DFT-PBEsol run on InGa2Sb2As (space group Imm2) finished: enthalpy of formation = -0.15 eV per atom
SevenNet-0 (machine-learned potential) run on cubic CsCaCl3 finished: enthalpy of formation = -2.37 eV per atom
DFT-r2SCAN run on cobalt nickel silicide CoNiSi2 (space group P4mm) finished: enthalpy of formation = -0.36 eV per atom
PBEsol+D3(BJ) run on ordered CdS0.4Te0.6 (space group I-4m2) finished: enthalpy of formation = -0.40 eV per atom